Computed values

Q: What does HSE06 ΔSCF on r²SCAN+rVV10 geometries give for a C atom (in C2H5; bonded to 3 H and C, and to Al of the surface) of reacted ZnEt2 (split into C2H5Zn (on F) and C2H5 (on Al)) on AlN(0001) with 0.75 F per top-layer Al atom (coverage 1.00 per nm²) (remark: its lab check passed, but had no case like this; the slab has an unscreened polarization field; the slab's own field lowers the top's lines by roughly 0.55 eV against the substrate's; other products may be lower)?
A: The core-level C 1s binding energy (from the vacuum level of the adsorbate-free surface, calibrated to one measured line) is 290.89 eV.